Calculated properties

PBEsol gives the band of the bend of OH bonded to Si (mixed with the Si-O stretch of OH bonded to Si; the higher in wavenumber of 2 such; one mode per cell) at the reacting site before the step O-H* + O-HfBr3* → (O)2HfBr2* + HBr (earlier: HfBr4 binds at O-H and loses Br as HBr) on a-SiO2 surface at a coverage of 4.1 OH/nm² (1.5 nm² cell) (remark: not checked against measurements; one small patch, and a learned potential made the glass) an infrared intensity (per cell, field normal to the surface) of 6.6 km/mol. r2SCAN+rVV10 gives the band of the Si-O stretch of O bonded to Ga and Si (mixed with the Si-O stretch of OH bonded to Si; one mode per cell) at the reacting site after the step O-Si(SiCl3)Cl2* + H2O → O-Si(SiCl3)Cl(OH)* + HCl (earlier: Si2Cl6 binds at O-H and loses Cl as HCl; SiCl3 = trichlorosilyl) on a-InGaZnO4 surface at a coverage of 6.9 OH/nm² (1.2 nm² cell) (remark: not checked against measurements; one small patch, and a learned potential made the glass; the product may have lower forms) an infrared intensity (per cell, field normal to the surface) of 48 km/mol. PBEsol gives the band of the rock of CH3 bonded to N (mixed with the bend of CH bonded to two C and Hf; antisymmetric N-C stretch of CH3 bonded to N; the 2nd highest in wavenumber of 3 such; 8 modes per cell) at the reacting site after the step HfCp(NMe2)3 → Hf(C5H5)(NMe2)2* + NMe2* on clean silicon (100) surface with p(2×2) dimer buckling (1.2 nm² cell) (remark: not checked against measurements; the product may have lower forms; rough, from few k-points) an infrared intensity (per cell, summed over both in-plane directions) of 170 km/mol. r2SCAN+rVV10 predicts that the band of the rock of CH3 bonded to C (mixed with the wag of CH2 bonded to C and Zn; the 2nd highest in wavenumber of 3 such; one mode per cell) at the reacting site after the step ZnEt2 → ZnEt* + Et* on uncovered (111) face of iridium (1.0 nm² cell) (remark: not checked against measurements; noisy force constants; the product may have lower forms) has an infrared intensity (per cell, field normal to the surface) of 49 km/mol. r2SCAN+rVV10 gives the band of the bend of CH bonded to two C and Ru (mixed with the C-C stretch of CH bonded to two C and Ru; the highest in wavenumber of 7 such; one mode per cell) at the reacting site after the step aniline → NHPh* + H* (aniline dissociates at a bond to H) on bare Ru(0001) (1.0 nm² cell) (remark: not checked against measurements; the product may have lower forms) an infrared intensity (per cell, field normal to the surface) of 0.3 km/mol. r2SCAN+rVV10 predicts that the band of the bend of NH bonded to two Si (2 modes per cell) at the reacting site before the step N-H* + B2H6 → N-B2H5* + H2 on β-Si3N4(0001) with 6.0 NH2/nm² and 6.0 NH/nm² (1.5 nm² cell) (remark: not checked against measurements) has an infrared intensity (per cell, field normal to the surface) of 20 km/mol. rev-vdW-DF2 predicts that the band of the antisymmetric C-H stretch of CH3 bonded to N (the lower in wavenumber of 2 such; 9 modes per cell) at the reacting site after the step Ge-H* + Hf(NMe2)4 → Ge-Hf(NMe2)3* + HNMe2 on H-terminated Ge(100)-(2×1) (one H per dimer atom) (1.3 nm² cell) (remark: not checked against measurements; the product may have lower forms) has an infrared intensity (per cell, field normal to the surface) of 100 km/mol. PBEsol predicts that the band of the Mo-O stretch of O bonded to Al and Mo (one mode per cell) at the reacting site after the step O-MoCl4* + H2O → O-MoCl3(OH)* + HCl (earlier: MoCl5 binds at O-H and loses Cl as HCl) on hydroxylated α-Al2O3(0001), with 15.3 bridging OH per nm² (1.4 nm² cell) (remark: not checked against measurements; the product may have lower forms) has an infrared intensity (per cell, field normal to the surface) of 130 km/mol.